At the DFT-PBEsol level, BaCaSn₂O₆ in Imm2 shows a calculated min. direct gap of 1.775 eV.